DFT results

We ran DFT (PBE) on Re2MoO9 (Cmmm, No. 65) and found that its cell volume per atom is 15 A^3/atom.

When cubic spinel ZnIn2O4 is calculated with PET-MAD-S 1.6 (machine-learned potential), the longitudinal acoustic velocity (polycrystalline average) is 5.926 km s⁻¹, the transverse elastic wave velocity in the polycrystal is 3.031 km s⁻¹ and the elastic Debye temperature θD is 433.7 K.